Simulation summary

gallium nitride, beryllium in an interstitial position adjacent to boron at the gallium position, charge +1, spin 1/2, about Cs symmetry, nucleus: Ga with 4 N at 1.94 to 2.04 Å, 3.29 Å from the atom with the most spin by DD-PBE0 on HSE06 geometries (remark: this charge is never the stable one; the isotropic part lacks core polarization) -> isotropic hf interaction constant a of ⁶⁹Ga 325 MHz, axial hyperfine coupling constant b of ⁶⁹Ga (with A∥ = a + 2b) 10.7 MHz
beta-gallium oxide, sulfur at the oxygen position adjacent to indium at the gallium position, charge +1, spin 1/2, on the O site with 3 Ga at a mean 1.91 Å and the Ga site with 6 O at a mean 2.00 Å, about C1 symmetry, nucleus: Ga with 6 O at 1.92 to 2.06 Å, 3.17 Å from the atom with the most spin by PBEsol on HSE06 geometries (remark: this charge is never the stable one; the isotropic part lacks core polarization) -> isotropic hf interaction constant a of ⁶⁹Ga -25.4 MHz, axial hyperfine coupling constant b of ⁶⁹Ga (with A∥ = a + 2b) -0.33 MHz